According to PBE+U, MgAgCoF6 (P-31c) has a net moment of 0.00 μB per atom.

According to rev-vdW-DF2, MoReS4 (molybdenum rhenium sulfide) (P-6m2) (at 1 GPa) has a net moment of 0.00 μB per atom.

At the GGA-PBEsol level, cubic Laves phase ZrFe2 (-1.5% axial strain in the [110] direction) shows a net moment of 0.97 μB per atom. Experimentally, unstrained ZrFe2 (C15, Fd-3m) has a saturation moment per atom of 1.07 μB (4.2 K).

According to GGA-PBEsol, Mn2AlAs3 (manganese aluminum arsenide) (P-6m2) (at 9 GPa) has a net moment of 0.00 μB per atom.

According to PBE+U, NaSrMnF6 (C2/c) has a net moment of 0.44 μB per atom.

At the LDA+U level, alpha-BiFeO3 (at 10 GPa) shows a net moment of 0.00 μB per atom. Measurements on BiFeO3 (perovskite) find a saturation moment per atom of 0.01 μB (in a saturating field, 5 K, weak ferromagnetism of canted antiferromagnet, epitaxial film, SQUID magnetometry).

At the GGA-PBE level, CuV2Se4 (copper vanadium selenide) (Fd-3m) shows a net moment of 0.44 μB per atom.

According to GGA-PBE, Pd2PtNi5 (P4/mmm) (on the lattice of Mn2PtNi5) has a net moment of 0.53 μB per atom.